Simulation summary

C18H8N4O2 [C2/m], at 2 GPa / r2SCAN+D3(BJ) (remark: doubtful) / effective mass of electrons 1.30 m_0
tetragonal Au$_{4}$NbMg$_{3}$ [#123], +1% (001) biaxial strain / DFT-PBEsol (remark: doubtful: the k-mesh, or the interpolation on it, may be too coarse) / density of electronic states g(E) within roughly 0.2 eV on either side of the Fermi level 0.412 states/eV per atom
orthorhombic Bi$_{2}$Cd$_{6}$Ti$_{15}$As [#69] / OFR2 / density of electronic states g(E) within roughly 0.4 eV on either side of the Fermi level 0.997 states/eV per atom
Ta8Hg [I4/mmm] / DFT-r2SCAN / V/N 18 Å^3/atom
orthorhombic Co$_{2}$WHf$_{3}$Ge$_{3}$ [#38] / DFT-PBEsol / V/N 15 Å^3/atom
hexagonal HfZr$_{4}$SiN$_{2}$ [#187], +2.4% (0001) biaxial strain / DFT-PBEsol / V/N 17 Å^3/atom
tetragonal BiZn$_{2}$I [#123] / WC / density of electronic states g(E) within roughly 0.2 eV on either side of the Fermi level 0.303 states/eV per atom / mean magnitude of the group velocity on the Fermi surface 9.297 10⁵ m/s / elastic constant C$_{11}$ 65.76 GPa / elastic constant C$_{12}$ 89.11 GPa / elastic constant C$_{13}$ 26.39 GPa / elastic constant C$_{33}$ 126.3 GPa
tetragonal OsKCsO$_{4}$ [#82] / vdW-DF3-opt1 / effective mass of electrons 3.28 m_0